1. TaNb2Se5 (Cm): r2SCAN+rVV10 density 7.74 g/cm³, energy relative to competing phases 11 meV per atom, cohesive energy per atom 5.42 eV/atom, density of states at the Fermi level 0.03 per eV per atom
2. ScZr3N5 (C2/m): r2SCAN density 5.46 g/cm³, energy relative to competing phases 24 meV per atom, cohesive energy per atom 6.87 eV/atom
3. Y3O4 (P21/c): r2SCAN density 4.82 g/cm³, energy relative to competing phases 50 meV per atom, cohesive energy per atom 7.03 eV/atom
4. Tl2Re3Cl18 (P1): r2SCAN+rVV10 density 4.49 g/cm³, energy relative to competing phases 22 meV per atom, cohesive energy per atom 3.20 eV/atom
5. TiCu3Si3 (Cmcm): r2SCAN density 6.02 g/cm³, energy relative to competing phases 25 meV per atom, cohesive energy per atom 4.59 eV/atom, density of states at the Fermi level 0.25 per eV per atom
6. Ti3Mn3GeSi2 (P-62m): r2SCAN density 5.49 g/cm³, energy relative to competing phases 26 meV per atom, cohesive energy per atom 4.73 eV/atom, density of states at the Fermi level 0.41 per eV per atom
7. W3Pb (P21/m): r2SCAN density 16.12 g/cm³, energy relative to competing phases 48 meV per atom, cohesive energy per atom 6.63 eV/atom, density of states at the Fermi level 0.41 per eV per atom
8. Ta3CoB4 (Pnma): r2SCAN density 12.80 g/cm³, energy relative to competing phases 87 meV per atom, cohesive energy per atom 7.34 eV/atom, density of states at the Fermi level 0.30 per eV per atom
9. SrAu2O4 (I41/a): r2SCAN+rVV10 density 9.37 g/cm³, energy relative to competing phases -218 meV per atom, cohesive energy per atom 4.28 eV/atom
10. W9Si (P4/mmm): r2SCAN density 17.99 g/cm³, energy relative to competing phases 99 meV per atom, cohesive energy per atom 7.59 eV/atom, density of states at the Fermi level 0.49 per eV per atom
11. Cs2Ti2NbTe5 (P-6m2): r2SCAN density 5.94 g/cm³, energy relative to competing phases 161 meV per atom, cohesive energy per atom 3.69 eV/atom, density of states at the Fermi level 0.20 per eV per atom
12. scheelite-type yttrium orthovanadate: r2SCAN density 4.78 g/cm³, energy relative to competing phases 23 meV per atom, cohesive energy per atom 6.63 eV/atom [experiment: YVO4 (I41/amd): density = 4.22 g/cm³ (298 K)]
13. BiScO4 (P2/c): r2SCAN density 6.97 g/cm³, cohesive energy per atom 5.06 eV/atom
14. AuTaO4 (P2/c): r2SCAN density 9.74 g/cm³, energy relative to competing phases 96 meV per atom, cohesive energy per atom 5.56 eV/atom
15. Zn2In2NbN5 (C2): r2SCAN density 6.35 g/cm³, energy relative to competing phases 31 meV per atom, cohesive energy per atom 4.19 eV/atom
16. LaYSiS5 (P21/c): r2SCAN+rVV10 density 3.56 g/cm³, energy relative to competing phases 33 meV per atom, cohesive energy per atom 5.44 eV/atom